C16H18N4O4 (space group P-1); r²SCAN+rVV10; ΔHf: -0.2 eV atom⁻¹
FrGeCl3 (space group R3m); r²SCAN+rVV10; valence-band hole effective mass within the ab plane: 0.29 m_0; mh* (∥ c): 0.27 m_0